Compound  Space group  Case  Functional  Remark  Result
L12 NbRu3  Pm-3m  -  SOGGA  doubtful: it includes the strain energy of another functional's geometry  formation energy -0.12 eV/atom
trigonal CdAt2  P-3m1, #164  two-dimensional structure, 3-layer slab  HLE16  -  E_vac − E_CBM 4.78 eV